Calculated properties

pristine (0001) facet of Co, ordered monolayer of the phosphonic acid C18H39O3P (R-PO(OH)2 → RPO3* + H2, R = octadecyl), molecular coverage 4.76 nm⁻², 1 per periodic cell; optB88-vdW on rev-vdW-DF2 geometries (remark: not checked against measurements; uncertain by about 0.2 μB); change in the ferromagnetic slab's spin moment on coating 0.6 μB per molecule
pristine (111) facet of Ni, ordered monolayer of the carboxylic acid C7HF5O2 (R-COOH → RCOO* + ½ H2, R = pentafluorophenyl), molecular coverage 3.85 nm⁻², 2 per periodic cell; r2SCAN+rVV10 on rev-vdW-DF2 geometries (remark: not checked against measurements; uncertain by about 0.2 μB); change in the ferromagnetic slab's spin moment on coating 0.1 μB per molecule